amorphous InGaZnO4 of low density (4.75 g/cm³), Ga atom (neighbours O at 1.81, 1.82 and 1.84 Å; nearest metal In at 3.03 Å; 2.0 Å from the defect) at an O vacancy (charge +1; the missing O was bonded to 2 In and 1 Ga; nearest metals In at 1.8 Å, Ga at 2.0 Å, Zn at 3.0 Å, In at 3.1 Å and Ga at 3.4 Å) by HSE06 on r2SCAN geometries (remark: a learned potential made the glass; this form is never the stable one in HSE06) => s contribution to the local spin moment in the PAW sphere 0.040 electrons, spin-up minus spin-down p occupancy of the atom's PAW sphere 0.075 electrons, atomic d spin population ρ_d within the PAW radius 0.015 electrons